{"compound": "indium bismuthide", "space_group": "P4/nmm", "method": "r2SCAN+rVV10", "net magnetic moment [μB per atom]": 0.00}
{"compound": "CsSc15Zr6B24Sb6N6", "space_group": "P-62m", "method": "DFT-r2SCAN", "volume [Å³ per atom]": 14.1}